Calculated properties

At the LDA level, tetragonal SrZn₂SiAs in #107 shows an atomic volume of 19.1 Å³/atom. At the r2SCAN+SOC level, hexagonal ZrAuCu₄ in #191 shows an atomic volume of 14.5 Å³/atom. According to OFR2, trigonal ZrGe₂O₆ in #162 has an atomic volume of 10.5 Å³/atom. According to MACE-MPA-0 (machine-learned potential), trigonal LaHfNi₂Ge₂ in #164 has an atomic volume of 18.5 Å³/atom. At the AM05 level, cubic ZrRu₂Si in #225 (under an applied pressure of 3 GPa) shows an atomic volume of 14.3 Å³/atom. At the BEEF-vdW level, rhombohedral Y₂TeSe in #160 (-1.5% axial strain in the [112̄0] direction) shows an atomic volume of 26.7 Å³/atom. According to HSE06, monoclinic PtAu₂ in #12 (+2.4% axial strain in the [100] direction) has an atomic volume of 16.7 Å³/atom. According to PET-OMat-S (machine-learned potential), monoclinic Fe₅Ga in #12 (+2.4% axial strain in the [010] direction) has an atomic volume of 12.0 Å³/atom.